Computed values

crystal	symmetry	case	theory	remark	surface energy [J m-2]
InGaN2	Cm	(010) surface, 5.0 Å film	DFT-PBEsol	-	1.60
tetragonal AgInTi2 (110)	P4mm, tetragonal	t_film = 4.6 Å	DFT (LDA)	-	1.39
monoclinic IrO4W (001)	P2_1/c, monoclinic	t_film = 10.4 Å	DFT-PBE	-	0.74
hexagonal AlC2Nb4Ti (11-20)	P-6m2, hexagonal	t_film = 6.1 Å	DFT-PBEsol	-	2.82
trigonal MnSe2Zn (11-20)	P3m1, trigonal	t_film = 4.0 Å	PET-OMat-S (machine-learned potential)	-	0.28
orthorhombic IIn (100)	Cmcm, orthorhombic	t_film = 4.7 Å	DFT-r2SCAN	-	0.12
trigonal Al2Ni (11-20)	P-3m1, trigonal	t_film = 5.6 Å	MACE-MPA-0 (machine-learned potential)	-	1.29
rutile IrO2 (100)	-	t_film = 9.1 Å	r2SCAN+D3(BJ)	-	2.62
monoclinic Co2Si2TiV (010)	P2_1/m, monoclinic	t_film = 7.2 Å	MACE-MPA-0 (machine-learned potential)	-	2.65
tetragonal MgO2Zn (110)	P4/mmm, tetragonal	t_film = 4.3 Å	DFT-PBE	-	0.71
trigonal Al3CuPt (11-20)	P3m1, trigonal	t_film = 8.5 Å	DFT-PBE	-	1.17
cubic ReSi (001)	P2_13, cubic	t_film = 9.5 Å	PET-OMAD-S (machine-learned potential)	-	2.61
Ta2AsP	Imm2	(010) surface, 10.2 Å film	DFT-PBEsol	-	2.83
orthorhombic ZnSb	Pbca	(001) surface, 4.0 Å film	DFT-r2SCAN	-	0.43
cubic Co2CrSi (110)	Fm-3m, cubic	t_film = 7.9 Å	MACE-MPA-0 (machine-learned potential)	-	1.96
tetragonal Si2Ta (001)	I4/mmm, tetragonal	t_film = 8.2 Å	SevenNet-0 (machine-learned potential)	-	1.37
tetragonal CdSe5Zn4 (100)	I-4m2, tetragonal	t_film = 4.0 Å	PET-OMat-S (machine-learned potential)	-	0.23
rhombohedral Ag3Cu4Pt (11-20)	R3m, rhombohedral	t_film = 5.4 Å	EAM (force field)	-	1.49
hexagonal Hf3Sb (0001)	P6_3/mmc, hexagonal	t_film = 7.7 Å	DFT-PBE	-	1.20
rutile VO2	P42/mnm	(100) surface, 11.5 Å film	DFT-PBEsol	doubtful: it includes the strain energy of another functional's geometry	0.82
rock-salt OZn (001)	Fm-3m, cubic	t_film = 19.2 Å	rigid-ion Morse (force field)	-	1.01
orthorhombic NiPdPt2 (110)	Pmmm, orthorhombic	t_film = 4.5 Å	MACE-MPA-0 (machine-learned potential)	-	1.52
tetragonal C3NbTaTi (110)	I4mm, tetragonal	t_film = 8.9 Å	r2SCAN+rVV10	doubtful: it includes the strain energy of another functional's geometry	1.86
TaP	P-6m2	(11-20) surface, 13.1 Å film	DFT-PBEsol	-	2.87